Computed values

According to rev-vdW-DF2, an ordered monolayer of the carboxylic acid C12H22O2 (R-COOH → RCOO* + H*, R = undec-10-enyl, H* on a surface anion) on bare anatase TiO2(101) (3.45 molecules per nm², 2 per cell) (remark: this kind of calculation missed its lab check; such changes were mostly too negative) has a WF shift vs. uncoated substrate (flat-band vacuum-level step) of -0.99 eV.
According to LAK on r2SCAN geometries, an O atom (bonded to 1 In and 2 Ga; 2.85 Å from the defect) at interstitial H (charge +1; as a hydroxyl; nearest metals Ga at 2.5 Å, Ga at 2.6 Å, Ga at 2.8 Å, Ga at 2.9 Å and In at 3.1 Å) in a-In-Ga-O (cation ratio In:Ga = 1:2) (remark: such values missed their lab check; a learned potential made the glass; includes a lasting rearrangement of the glass) has a ¹⁷O quadrupole coupling constant (C_Q) of 3.23 MHz.
At the DFT-r2SCAN level, an In atom (bonded to 5 O; 3.86 Å from the defect) at an O vacancy with one H 2.0 Å away (charge -1; as H on metal; the missing O was bonded to 3 In; the metals nearest to the vacant site are In at 1.7 Å, In at 1.7 Å, In at 2.2 Å, Ga at 3.6 Å and Ga at 3.6 Å) in amorphous 3:1:2 indium-gallium-zinc oxide (remark: not checked against measurements; a learned potential made the glass; metals trap two of the electrons, and in HSE06 such forms are almost never as stable as charge +1; without the cell's charged background, about 0.2 eV higher per unit of positive charge; with the core hole its sign may differ) shows an initial-state ΔBE(In 1s) vs. the In mean in the defect-free film of -0.29 eV and an In 1s BE shift (initial state only, same atom, defective minus pristine) of 0.01 eV.
At the r2SCAN+rVV10 level, a 2-atom gold cluster supported on monolayer PtSe$_2$ in the 1T phase (lowest heaped or upright form) shows a closest Au···Au contact within the cluster of 2.48 Å, a nearest-neighbor distance to a surface Se atom of 2.39 Å, a net atomic charge summed over the cluster, Bader method of -0.19 e, a net spin magnetisation of the cluster by Hirshfeld partitioning of 0.0 μ_B and an adhesion energy relative to the free cluster frozen in its supported geometry (positive = bound) of 1.56 eV.
At the r2SCAN+rVV10 level, the etch step (*O)SiF3 + Cl(g) → *O• + SiClF3(g) (Cl• breaking the last Si-O back bond, from the Si side; once the site has reacted with 1 HF) on F-covered α-quartz SiO$_2$(0001) at 9.7 F nm⁻² (1.44 nm² cell) (remark: not checked against measurements; without the halogen atom's spin-orbit coupling) shows a pre-reaction adsorption energy, negative for a bound state of -0.19 eV, a reaction energy ΔE = E(separated products) − E(separated reactants) of 1.35 eV and a final-state energy before desorption, relative to the separated reactants of 0.85 eV.
According to DFT-r2SCAN, C on N's site near the interface of Al2O3 on GaN(0001) (4.1 Å into the GaN from interface 1, the Ga face, (0001), of GaN against Al2O3) (remark: one site in one model; the same calculation in HSE06 missed its lab check) has an ε(0/-1) − E$_{VBM}$, GaN of 0.37 eV.
According to RPBE//rev-vdW-DF2, the reaction Ru(cymene)(tmm)* → Ru(CH2C(CH)CH2)(cymene)* + H* on Ru(0001) precovered with 5.0 O per nm² (1.59 nm² cell, cymene: p-cymene, tmm: trimethylenemethane) (remark: the barrier may be too low, as DFT didn't follow the whole path; the clean surface's value is doubtful) has a ΔE$_a$,app (covered − clean), with gas-phase reference states of 1.07 eV.
At the PBE0-D3(BJ)//ωB97X-D3(BJ) level, the gas-phase adduct of MoBr$_4$ with SiHCl$_3$ preceding the silylation step that forms Mo(SiCl$_3$)Br$_3$ and HBr (triplet) (remark: not checked against measurements) shows a relative enthalpy ΔH at 298 K (isolated reactants taken as zero) of -8.6 kJ mol⁻¹.
According to RPBE//rev-vdW-DF2, the reaction Si2H6* → 2 SiH3* on Si-terminated tetragonal MoSi2(112) precovered with 1.8 C6H6 per nm² (1.65 nm² cell) has a saddle-point energy with respect to the gaseous reactant of 1.51 eV.
At the r2SCAN+rVV10 level, an O atom (bonded to C, and to Hf of the surface; O-C 1.16 Å, O-surface Hf 2.50 Å) of intact adsorbed Co(CO)3(NO) on hydroxylated monoclinic HfO2(-111), with 2.3 terminal OH and 2.3 bridging OH per nm² (coverage 0.76 per nm²) (remark: a bond of the surface opens) shows a vertical position with respect to the top non-H surface atom prior to adsorption of 0.6 Å.
According to r2SCAN on HSE06 geometries, the Ge–Mg complex (Ge$_\text{Al}$–Mg$_\text{Al}$) in α-Al$_2$O$_3$ (charge +1, spin 1/2, about C1 symmetry, nucleus: Al with 6 O at 1.83 to 2.01 Å, 1.85 Å from the atom with the most spin) (remark: HSE06, which gave the structure, may spread the hole too far) has a ²⁷Al nuclear quadrupole coupling constant (NQCC) of 2.89 MHz and a site spin magnetisation (Voronoi-cell integration) of -0.006 electrons.
At the r2SCAN+rVV10 level, the etch step *RhBr2 + *Br → RhBr3(g) (the Rh is an adatom, and takes Br from the terrace) on Rh(111) with a terrace Br density of 4.0 per nm² (0.99 nm² cell) (remark: r2SCAN+rVV10's magnetism here may be an artefact; the saddle may be that of another motion) shows a r(Rh-Br) at the TS, bond formed of 4.07 Å and a lower bound on the imaginary frequency of the transition state of 20 cm^-1.